Calculated properties

compound & symmetry & system & method & result \\
\hline
Nb6V3O11 & P-3m1, No. 164 & - & HSE06, on the structure from r²SCAN+U & electronic permittivity in HSE06 8.32 \\
Tb2Al & Pnma, No. 62 & - & r²SCAN & shear modulus 30 GPa; Young's modulus 77 GPa \\
CaSc4B4ON2 & P-3m1, No. 164 & spin-orbit: if heavy & r²SCAN & resistivity at 300 K of a square wire 8 nm wide in r2SCAN, with any correction for spin-orbit coupling 43.2 μΩ cm \\
Li4Mg2GaAl & R3m, No. 160 & - & r²SCAN & phonon-limited resistivity at 300 K 12.0 μΩ cm \\
CsDySb2Te5 & Pnma, No. 62 & - & r²SCAN+rVV10 & volume 37.0 Å³/atom \\
Hf7SiO16 & F-43m, No. 216 & - & r²SCAN & electronic permittivity 4.58; lowest optical vibration at Γ 56 cm⁻¹; highest vibration at Γ, with the longitudinal shift 827 cm⁻¹; mean frequency of the polar vibrations 205 cm⁻¹ \\
ThTc2H6 & Pnma & - & HSE06 & volume 8.5 Å³/atom \\
Sr9O7 & P-6m2, No. 187 & - & r²SCAN+rVV10 & net moment 0.00 μB/atom \\